Simulation summary

freestanding (001)-oriented ZrO2 thin film 12 cation layers thick, cut from the ferroelectric orthorhombic Pca2_1 phase, polar axis along c, 2 H2O adsorbed on each surface and 1 H⁺ transferred from the positive to the negative surface per 27 Å² cell / one-shot HSE06 on r²SCAN+rVV10 orbitals and geometries (remark: not checked against measurements; sensitive to the arrangement of H; the k-mesh can miss a band edge) / electron affinity (from the bulk band edge, polarization's positive face): 1.37 eV / electron affinity (from the bulk band edge, polarization's negative face): 0.43 eV
a free-standing (001) film of 6 cation layers cut from anatase (I41/amd) TiO2, 2×2 cell, with 3 × (O replaced by 2 F) on each face per 57 Å² cell / one-shot HSE06 on r²SCAN+rVV10 orbitals and geometries (remark: not checked against measurements; one-shot gaps come out too wide in this compound; the k-mesh can miss a band edge) / electron affinity (mean of both faces): 5.58 eV / calculated band gap (counting any surface states): 4.1 eV
isolated slab with 6 metal-atom layers built from bulk P42/nmc Hf0.5Zr0.5O2 in the (110) orientation, hkl for a 3.6 × 3.6 × 5.2 Å cell, Hf/Zr planes alternating, 2 × (O → 2 F) per face per 26 Å² / r²SCAN+rVV10 (remark: not checked against measurements; it may have no barrier to the lower form; only metastable; the k-mesh can miss a band edge) / electron affinity (from the bulk band edge, mean of both faces): 3.51 eV
free-standing α-Ga2O3(11-20) thin film (corundum, R-3c, 5 cation layers), indexed with a = 5.0 Å, b = 5.0 Å, c = 13.4 Å, no adsorbates / r²SCAN+rVV10 (remark: not checked against measurements; the k-mesh can miss a band edge) / electron affinity (from the bulk band edge, mean of both faces): 4.89 eV
free-standing (110)-oriented film of polar orthorhombic HfO2 (Pmn21, 5 cation layers thick), indexed with a = 3.4 Å, b = 5.1 Å, c = 3.8 Å, no adsorbates / one-shot HSE06 on r²SCAN+rVV10 orbitals and geometries (remark: not checked against measurements; the k-mesh can miss a band edge) / electron affinity (from the bulk band edge, mean of both faces): 2.43 eV
free-standing GeO2(110) thin film (rutile, P42/mnm, 4 cation layers), 1 adsorbed H2O per face in a 2×1 cell (36 Å²) / r²SCAN+rVV10 (remark: not checked against measurements; sensitive to the arrangement of H; the k-mesh can miss a band edge) / electron affinity (from the bulk band edge, mean of both faces): 4.91 eV
(11-20) slab in vacuum with 10 cation layers cleaved from bulk wurtzite ZnO (space group P6_3mc), H2O coverage of 1 per 29 Å² on each side / r²SCAN+rVV10 (remark: not checked against measurements; sensitive to the arrangement of H; the k-mesh can miss a band edge) / electron affinity (from the bulk band edge, mean of both faces): 5.16 eV
(100) slab in vacuum with 8 cation layers cleaved from bulk rock-salt MgO (space group Fm-3m), 2 adsorbed H2O per face in a 2×2 cell (35 Å²) / r²SCAN+rVV10 (remark: not checked against measurements; sensitive to the arrangement of H; the k-mesh can miss a band edge) / electron affinity (from the bulk band edge, mean of both faces): -0.11 eV
free-standing (110) film of 7 cation layers cut from zinc blende (F-43m) AlN, indexed with a = 4.4 Å, b = 4.4 Å, c = 4.4 Å, no adsorbates / one-shot HSE06 on r²SCAN+rVV10 orbitals and geometries (remark: not checked against measurements; the k-mesh can miss a band edge) / electron affinity (from the bulk band edge, mean of both faces): 2.58 eV